{"formula": "PtNbS4", "sg": "P2/m, no. 10", "xc": "PBE+D3(BJ)", "enthalpy of formation [eV/atom]": -0.6}